* YMoN2 (P-1), (02-1) surface: r²SCAN γ_surf 1.09 J/m^2
* Y₃Ni₄Zn₂ (Amm2, #38): r2SCAN+rVV10 B0 102 GPa
* HfPd6Sn (Fm-3m): r²SCAN electrical resistivity of a square nanowire 8 nm wide at 300 K (r2SCAN) 54.4 micro-ohm cm
* KNaTiO₃ (C2/c, #15): HSE06 calculated min. direct gap 5.48 eV
* LuRu₂Si₂ (I4/mmm, #139): r²SCAN E_form -0.92 eV per atom
* LaZnGeH(11-22) surface (P3m1, #156): r2SCAN+rVV10 (remark: may be polar) γ_surf 1.36 J/m^2
* Rb₅TbO₄ (Pmmn, #59): r2SCAN+rVV10 E_form -1.86 eV per atom
* Ag₂ZnSiTe₄ (I-4, #82): phonons at Γ and the response to a field (r2SCAN+rVV10) low-frequency dielectric constant used as input to AMSET 11.1, effective polar optical phonon energy 21 meV
* Ag₂ZnSiTe₃S (Cm, #8): r2SCAN's bands fitted to HSE06's (with spin-orbit coupling) HSE06 band gap of the underlying bands, including spin–orbit coupling 0.95 eV
* La₃Mn₄Sn₄ (Immm, #71): r²SCAN elastic shear modulus 45 GPa, E 109 GPa
* V₅Mo (P-3m1, #164): r²SCAN maximum local moment m_max 0.86 μ_B, μ0M 0.00 T, modulus of the electron spin polarization P(EF) 0.00 %, min(E_non-FM) − EFM -8 meV per magnetic atom
* Y3GaTe2 (Immm): Boltzmann equation in r2SCAN off-diagonal share of the lattice thermal conductivity at 300 K from r2SCAN Boltzmann transport 1.76 %, mean phonon Γ/ω at 300 K (r2SCAN BTE) 0.67 %